The (101) surface of Pt4NiAg (space group P4/mmm) (8.0 Å film) was studied in DFT (PBEsol), where its net magnetic moment μ equals 0.27 μB per atom. Within HSE06 hybrid DFT, Si$_{\mathrm{Te}}$ (site 5 of 5) in Ga$_{7}$Te$_{10}$ (space group #155) (substituted fraction x = 1/20) is found to have a lattice parameter a of 14.47 Å, a lattice parameter c of 18.13 Å, an avg. dopant–NN distance (3 neighbors) of 2.414 Å and a relative change in volume per atom of 0.179 %.